Calculated properties

r2SCAN meta-GGA gives an O vacancy holding one H (charge 0; as H on metal; the missing O was bonded to 2 In and 1 Ga; nearest metals In at 2.0 Å, Ga at 2.2 Å, Ga at 2.9 Å, In at 3.3 Å and In at 3.6 Å) in amorphous In-Ga oxide (In:Ga = 3:1) (remark: not checked against measurements; a learned potential made the glass; it may ionize in a larger cell; this form is never the stable one in HSE06) an overall ESR hyperfine broadening from In, Ga and H nuclei (standard deviation σ) of 654.9 mT, a second-moment width √M_2 of the full In, Ga and H ESR hyperfine envelope omitting the nucleus with the largest share of M_2 of 45.7 mT and a spin participation number divided by the number of atoms in the cell (N ≈ 180) of 0.033.

r2SCAN-D4//ωB97X-D3(BJ) predicts that the ligand-exchange pathway from SiH(OCH3)3 + BH3 to SiH2(OCH3)2 + BH2OCH3 in the gas phase (remark: not checked against measurements) has a 298 K activation enthalpy for the singlet channel measured from the separated-reactant asymptote of -17.4 kJ mol⁻¹.

ωB97X-D3(BJ) gives the gas-phase protolysis Ta(NH2)3Cl2 + NH3 → Ta(NH2)4Cl + HCl a S(products) − S(reactants) at 298 K and 1 bar of 0.5 J/(mol K) and a ΔZPE of reaction of -7.7 kJ mol⁻¹.

RPBE on rescaled rev-vdW-DF2 geometries gives outward diffusion of O at the Co/Si-terminated CoSi(100) surface (the most weakly bound atom of an adsorbed layer of 10.3 O atoms/nm² (8 per cell), with the others left on the surface, from its most stable site up to 2.15 Å deep to that on the surface) (remark: not checked against measurements; the highest saddle may be that of a move along the surface; the saddle leads to a state with another adatom moved) an overall electronic energy barrier (w/o ZPVE) of 0.27 eV.

r2SCAN+rVV10 predicts that the band of the Si-H stretch of SiH bonded to Ge and two Si (one mode per cell) at the reacting site after the step AsH3(g) → AsH2* + H* (at two bonded surface atoms (bare Ge and bare Ge)) on otherwise H-covered Si(110) (1.3 nm² cell) (remark: not checked against measurements; the product may have lower forms) has an IR intensity per cell with the field normal to the surface of 6.0 km/mol.

r2SCAN+rVV10 predicts that the etch step (*N)2(*NH)Hf(NH2) + HF(g) + H2O(g) → (*N)2(*NH)HfF + H2O(g) + NH3(g) (HF replacing NH2, with H2O as the proton's relay; Hf in place of the reacting Si atom; the site also has a dative bond to *NH) on (0001) face of beta-Si3N4 carrying 6.0 NH2 and 6.0 NH groups per square nanometer (lateral cell size: 1.50 nm²) (remark: a proton is already shared or passed in the adsorbed state) has a ΔZPE for co-adsorption of both molecules prior to reaction of 0.25 eV.

r2SCAN+rVV10 gives a 6L WS2 stack with AbA BcB CaC BcB AbA BcB stacking (site order: bottom to top, uppercase = anion) a van der Waals gap between the facing atomic planes of layers 1 and 2 from the bottom of 3.131 angstrom, a van der Waals gap between the facing atomic planes of layers 2 and 3 from the bottom of 3.120 angstrom, a van der Waals gap between the facing atomic planes of layers 3 and 4 from the bottom of 3.118 angstrom, a van der Waals gap between the facing atomic planes of layers 4 and 5 from the bottom of 3.120 angstrom and a van der Waals gap between the facing atomic planes of layers 5 and 6 from the bottom of 3.131 angstrom.

r2SCAN meta-GGA predicts that Al-site Cr in Mo3Al (Pm-3n) (remark: not checked against measurements) has a solution energy of Cr relative to bulk Cr and bulk Al of 1.95 eV.